{"formula": "InPd2Mg3", "sg": "P4/mmm, No. 123", "case": "(110) face, 6.6 Å film", "xc": "rev-vdW-DF2", "mean density of states in a window of roughly ±0.2 eV centred on E_F [states/eV per atom]": 0.308}
{"formula": "Zn2AgZr", "sg": "Fm-3m, No. 225", "case": "(110) face, 4.5 Å film", "xc": "HSE06", "mean density of states in a window of roughly ±0.2 eV centred on E_F [states/eV per atom]": 0.493}
{"formula": "WIrO5", "sg": "Pm, No. 6", "xc": "HSE06", "mean density of states in a window of roughly ±0.4 eV centred on E_F [states/eV per atom]": 0.191}
{"formula": "Sn3Y10Te3", "sg": "P-62m, No. 189", "case": "neutral Y monovacancy (V_Y) (next to 3 Sn, 3 Te and 2 Y), 32-atom cell, from the pure elements", "xc": "r²SCAN", "formation energy [eV]": 0.8}
{"formula": "half-Heusler SnCoTa", "xc": "r²SCAN", "ΔH_f [eV per atom]": -0.3}
{"formula": "AlScLa2O6", "sg": "R-3, No. 148", "xc": "HSE06", "density ρ [g/cm³]": 6.162, "average nearest-neighbor distance [angstrom]": 2.029, "length of lattice vector a [angstrom]": 5.569, "lattice parameter c [angstrom]": 13.42, "average distance d_avg from Al to the 6 nearest atoms [angstrom]": 1.914, "average distance d_avg from Sc to the 6 nearest atoms [angstrom]": 2.076}
{"formula": "Ga2Sc3N5", "sg": "Immm, No. 71", "xc": "MACE-MPA-0 (machine-learned potential)", "ΔH_f [eV per atom]": -1.1}
{"formula": "LaYO3", "sg": "R-3", "case": "(0001) surface, 10.2 Å film", "xc": "r²SCAN", "specific surface energy [J m⁻²]": 1.0}
{"formula": "AgCu3Ca4Te4F4", "sg": "I-42m, No. 121", "xc": "HSE06", "remark": "doubtful: it includes the strain energy of another functional's geometry", "mixing energy relative to CaCuTeF and CaAgTeF in the P4/nmm structure [meV per atom]": 8.922}
{"formula": "VSe2", "sg": "P63/mmc", "case": "sheet, 2 layers", "xc": "r2SCAN+D3(BJ)", "average nearest-neighbor distance [angstrom]": 2.489, "z_max − z_min of the atomic positions [angstrom]": 9.360, "mean interlayer spacing ⟨d⟩ [angstrom]": 6.235}
{"formula": "Ta3CN2", "sg": "P-6m2", "case": "Si substituting for C, 1 in 8", "xc": "HSE06", "mean density of states in a window of roughly ±0.4 eV centred on E_F [states/eV per atom]": 0.323}
{"formula": "Hf6CN5", "sg": "C2/m", "xc": "MACE-MPA-0 (machine-learned potential)", "volume [Å³/atom]": 12}
{"formula": "HgPb2S2I2", "sg": "C2/m, No. 12", "xc": "HSE06", "computed min. direct gap [eV]": 3.049}
{"formula": "Ga2TeSe", "sg": "C2/m, No. 12", "case": "2D form, 2 layers", "xc": "r2SCAN+D3(BJ)", "electron effective mass m* [mₑ]": 0.25}
{"formula": "BaPt2Al2", "sg": "P4/nmm", "case": "(100) surface, 8.9 Å film", "xc": "PBEsol", "remark": "doubtful", "mean density of states in a window of roughly ±0.2 eV centred on E_F [states/eV per atom]": 0.458}
{"formula": "SrCaSiO4", "sg": "P21/m", "case": "Sb substituting for Si, 1 in 4", "xc": "vdW-DF2", "total spin moment per cell [μB]": 1, "maximum spin magnetic moment on a single atom [μB]": 0.284}
{"formula": "Cd2Cu9Ca", "sg": "P4/mbm, No. 127", "xc": "r2SCAN+SOC", "mean density of states in a window of roughly ±0.4 eV centred on E_F [states/eV per atom]": 0.339}
{"formula": "SnGa2Au2", "sg": "P63/mmc, No. 194", "case": "(0001) face, 12.8 Å film", "xc": "r²SCAN", "average nearest-neighbor distance [angstrom]": 2.634, "slab thickness between the outermost nuclei [angstrom]": 10.97, "minimum distance between any two atoms [angstrom]": 2.574}
{"formula": "MnCrVTi", "sg": "P4mm, No. 99", "case": "(110) face, 6.1 Å film", "xc": "PBEsol", "remark": "doubtful", "specific surface energy [J m⁻²]": 3.0}
{"formula": "AuPd3Cr", "sg": "C2/c, No. 15", "case": "(001) face, 4.5 Å film", "xc": "PBEsol", "remark": "not the ground state", "workfunction [eV]": 5.2}
{"formula": "Hf2Si", "sg": "P-62m", "case": "(10-10) surface, 18.8 Å film", "xc": "WC", "computed band gap [eV]": 0.0}
{"formula": "Ta2ZrHfSi2", "sg": "I4mm, No. 107", "case": "(100) face, 3.8 Å film", "xc": "r²SCAN", "workfunction [eV]": 3.9}
{"formula": "LaPt2Ge", "sg": "Cmcm", "case": "(001) surface, 12.5 Å film", "xc": "r2SCAN+rVV10", "workfunction [eV]": 3.6}
{"formula": "RhPdBaGe2", "sg": "I-4m2, No. 119", "xc": "PBEsol", "mean density of states in a window of roughly ±0.4 eV centred on E_F [states/eV per atom]": 0.643}
{"formula": "CaZn2Si2", "sg": "I4/mmm", "case": "As substituting for Si, 1 in 10", "xc": "r2SCAN+SOC", "remark": "doubtful: it includes the strain energy of another functional's geometry", "substitution energy [eV]": 0.0}
{"formula": "CoCuSn4", "sg": "R-3m", "xc": "PBEsol+DMFT", "maximum dynamically screened moment of a d shell in the paramagnetic state [μB]": 0.114, "highest instantaneous on-site magnetic moment of the d electrons [μB]": 1.346, "quasiparticle mass enhancement factor m*/m_b": 1.175}
{"formula": "PtFeRuV", "sg": "Pmmm, No. 47", "case": "Au dopant on a Pt site (Au_Pt), 1 in 8", "xc": "r²SCAN", "remark": "doubtful", "mean density of states in a window of roughly ±0.4 eV centred on E_F [states/eV per atom]": 0.699, "spin polarization around the Fermi energy [%]": -47.31, "total spin moment per cell [μB]": 19.38, "maximum spin magnetic moment on a single atom [μB]": 3.139}
{"formula": "BiCaBS4", "sg": "C2/m, No. 12", "xc": "GLLB-SC", "remark": "doubtful", "harmonic average of the effective mass of holes over crystal directions [mₑ]": 0.680}
{"formula": "WMo7N8", "sg": "C2/m, No. 12", "xc": "PBEsol", "ΔH_f [eV per atom]": -0.6}
{"formula": "Bi8SeS5", "sg": "C2/m, No. 12", "xc": "rev-vdW-DF2", "computed band gap [eV]": 0.0}
{"formula": "CuTiZr2", "case": "(110)-cut slab, about 11 Å thick, with Au for the outermost Cu", "xc": "r2SCAN-L", "workfunction [eV]": 3.9}
{"formula": "B2 GaCo", "sg": "Pm-3m, No. 221", "xc": "MS1", "mean density of states in a window of roughly ±0.4 eV centred on E_F [states/eV per atom]": 0.586}